Computed values

formula & space group & system & theory & remark & result & experiment \\
\hline
C$_{4}$Nb$_{3}$Ta & Pm$\bar{3}$m & - & r²SCAN+SOC & - & near-Fermi-level density of states (DOS, window half-width ≈ 0.2 eV) 0.347 states/eV per atom & - \\
Cs$_{2}$F$_{4}$Nb & I4/mmm & - & DFT-PBEsol & - & unit cell dimension a 4.302 Å; c-axis length 14.69 Å; mass per unit volume 5.312 g cm⁻³; average distance from each atom to its closest neighbor 2.405 Å & - \\
CHf$_{3}$N$_{3}$Ti & P3m1 & - & AM05 & - & calculated bandgap energy 0.0 eV & - \\
SrCa3Au4Sb4 & Fmm2 & - & DFT (r2SCAN) & - & near-Fermi-level density of states (DOS, window half-width ≈ 0.4 eV) 0.250 states/eV per atom; highest zone-center phonon frequency of the computed cell 184.6 1/cm & - \\
OSe$_{3}$Si$_{2}$ & C2 & - & DFT (r2SCAN) & - & unit cell dimension a 9.996 Å; unit-cell edge length b 6.016 Å; c-axis length 5.461 Å; mass per unit volume 3.589 g cm⁻³; average distance from each atom to its closest neighbor 1.958 Å; Se–neighbour distance averaged over the 2 closest atoms 2.279 Å & - \\
LuSe$_{4}$Ta & P2/c & -3% uniaxial strain along [010], other dimensions held & hybrid DFT (HSE06) & without LO-TO splitting & highest optical phonon frequency at Γ 280 1/cm & - \\
Hf$_{2}$S$_{5}$TeW & P3m1 & - & r²SCAN+D3(BJ) & - & ΔE$_{f}$ -1.2 eV per atom & - \\
Ag$_{3}$PdTi$_{4}$ & P4/mmm & - & WC & - & near-Fermi-level density of states (DOS, window half-width ≈ 0.2 eV) 1.237 states/eV per atom & - \\
ilmenite-type CaO$_{3}$Sn & - & -2% uniaxial strain along [11-20] & r²SCAN+D3(BJ)-ATM & - & calculated direct gap E$_{g}$,dir 4.157 eV & - \\
WRuCu2 & I-4m2 & - & hybrid DFT (HSE06) & - & near-Fermi-level density of states (DOS, window half-width ≈ 0.2 eV) 0.297 states/eV per atom; average electron speed at the Fermi level 4.043 10⁵ m/s & - \\
CoMgMn$_{3}$O$_{8}$ & P6$_{3}$mc & - & BEEF-vdW & not the ground state & ΔE$_{f}$ -1.8 eV per atom & - \\
Si & Ia-3 & - & WC & without LO-TO splitting & highest optical phonon frequency at Γ 458 1/cm & Si (Fd-3m): highest zone-centre phonon 520 cm⁻¹ (Raman scattering) \\
AsCd$_{4}$P$_{2}$Rb & R$\bar{3}$m & - & hybrid DFT (HSE06) & - & calculated direct gap E$_{g}$,dir 0.561 eV & - \\
beta-AsBiO$_{4}$ & - & -1.5% biaxial strain in the (110) plane & r²SCAN+D3(BJ)-ATM & - & strain-induced change in total energy 3.574 meV per atom; half-trace of the in-plane stress tensor (compression negative) -3.086 GPa & - \\
zinc-blende AlAs & F-43m & -1.5% biaxial strain in the (001) plane & GLLB-SC & - & calculated direct gap E$_{g}$,dir 3.319 eV & unstrained AlAs (zincblende, F-43m): smallest direct gap 3.03 eV (300 K, excitonic gap, photoluminescence) \\
Mo$_{3}$N$_{5}$Nb$_{2}$ & P$\bar{6}$m2 & - & DFT-PBEsol & - & mean atomic volume 10 Å^3/atom & - \\